First-principles data

SiMe3(OEt) adsorbed on Si0.5Ge0.5(100)-(2×1), with one H on each dimer atom, coverage 0.82 per nm², intact by r2SCAN+rVV10 (remark: one random arrangement of the alloy) => surface distortion energy 0.00 eV, energy cost of distorting the adsorbate from its free geometry to its adsorbed geometry 0.01 eV, interaction energy between the deformed adsorbate and the deformed surface -0.42 eV, nonlocal correlation contribution to the adsorption energy (dispersion) -0.35 eV